Computed values

Ru$_{2}$Al$_{3}$ (I4/mmm), randomly distributed C interstitials, 6.0 defects per 100 lattice sites by DFT (PBEsol) => density 6.84 g/cm³, volume change from the perfect crystal with as many sites (uncertain by 0.5 points or more) 3.3 %
NiAl (nickel monoaluminide) (Pm$\bar{3}$m), random substitution of nickel by rhodium, 2.8 defects per 100 lattice sites, i.e. 6% of the Ni sublattice by DFT (PBEsol) => density 6.19 g/cm³, volume change from the perfect crystal with as many sites (uncertain by 0.5 points or more) 1.3 %
Al$_{2}$La (Fd$\bar{3}$m), site-exchange disorder, LRO parameter 0.76, ordered = 1, random = 0 by DFT (PBEsol) (remark: from only two cells; the lattice partly rebuilt itself on relaxing) => density 4.73 g/cm³, volume change from the perfect crystal with as many sites (uncertain by 0.5 points or more) 3.5 %
solid Rh(C10H16)(C5Me5) (C10H16 has SMILES CC1=C(C)C(C)C(C)=C1C), molecular crystal, space group Pbca, Z = 8 by rev-vdW-DF2 => density 1.363 g/cm³, shortest lattice constant 10.516 Å, middle lattice constant 14.864 Å, longest lattice constant 23.340 Å
TiSi$_{2}$ (titanium disilicide) (Fddd), random substitution of titanium by tantalum, 11.9 defects per 100 lattice sites, i.e. 36% of the Ti sublattice by DFT (PBEsol) => density 6.00 g/cm³, volume change from the perfect crystal with as many sites (uncertain by 0.5 points or more) 1.5 %
solid Fe(C13H21)(P5) (C13H21 has SMILES CC(C)(C)c1cc[c-](C(C)(C)C)c1), molecular crystal, space group Pca21, 4 formula units per primitive cell, an ordered model of a disordered crystal by rev-vdW-DF2 => density 1.512 g/cm³, shortest lattice constant 6.528 Å, middle lattice constant 14.017 Å, longest lattice constant 18.624 Å
CoSi (P213), randomly placed interstitial O atoms, 12.0 per 100 lattice sites, begun with parallel moments by DFT (PBEsol) (remark: a cell changed shape, which a film might not allow; not fully relaxed) => density 6.33 g/cm³, volume change from the perfect crystal with as many sites (uncertain by 0.5 points or more) 12.9 %
solid Cr(C6H7N)(CO)3 (C6H7N has SMILES Nc1ccccc1), molecular crystal, space group P-1, 2 formula units per primitive cell by rev-vdW-DF2 => density 1.701 g/cm³, lowest optical phonon wavenumber at Γ 39 cm-1
solid Sc(C12H24N3)3 (C12H24N3 has SMILES CC(C)N=C([N-]C(C)C)N1CCCCC1), molecular crystal, sp. gr. P$\bar{1}$, Z(primitive) = 2, assumed isotypic with the Ce analogue by rev-vdW-DF2 => density 1.125 g/cm³
W (tungsten) (Im$\bar{3}$m), random substitution of tungsten by ruthenium, 6.0 defects per 100 lattice sites by DFT (PBEsol) => density 19.3 g/cm³, volume change from the perfect crystal with as many sites (uncertain by 0.5 points or more) -0.7 %
Hf$_{2}$Si (dihafnium silicide) (I4/mcm), site-exchange disorder, LRO parameter 0.74, ordered = 1, random = 0 by DFT (PBEsol) => density 11.5 g/cm³, volume change from the perfect crystal with as many sites (uncertain by 0.5 points or more) 2.2 %
amorphous Ni3Si, melt-quenched, begun with parallel moments by DFT (PBEsol) (remark: one sample is partly crystalline; a learned potential made the glass) => density 7.87 g/cm³, volume change from the Pm-3m crystal with as many atoms (uncertain by 0.5 points or more) 4.1 %
Ba-doped, O-deficient tetragonal Hf$_{0.5}$Zr$_{0.5}$O$_{2}$ (P42/nmc) with Ba on 6.25% of cation sites and compensating vacancies on 3.12% of O sites, coherent with the (111) plane of the polar phase at 0% biaxial strain, in its own most stable orientation, one SQS supercell (Hf$_{15}$Zr$_{15}$Ba$_{2}$O$_{62}$) by r²SCAN+rVV10 (remark: the tetragonal cell is distorted, and is tetragonal only on average) => density 8.045 g/cm³, effective polar phonon frequency 256 cm-1
Al3Sc (Pm-3m), randomly placed Nb atoms on Sc sites, 2.9 per 100 lattice sites, or 12% of the Sc sites by DFT (PBEsol) => density 3.26 g/cm³, volume change from the perfect crystal with as many sites (uncertain by 0.5 points or more) -1.3 %
NiSi (nickel monosilicide) (Pnma), random substitution of nickel by iridium, 3.1 defects per 100 lattice sites, i.e. 6% of the Ni sublattice by DFT (PBEsol) => density 6.58 g/cm³, volume change from the perfect crystal with as many sites (uncertain by 0.5 points or more) 1.4 %
Ca-doped, O-deficient Pca2_1 HfO$_{2}$ with Ca on 3.12% of cation sites and O vacancies on 1.56% (charge-compensating) plus 3.12% (uncompensated) of the O sites, fully relaxed, single Hf$_{31}$CaO$_{61}$ SQS by r²SCAN+rVV10 => density 10.257 g/cm³, effective polar phonon frequency 311 cm-1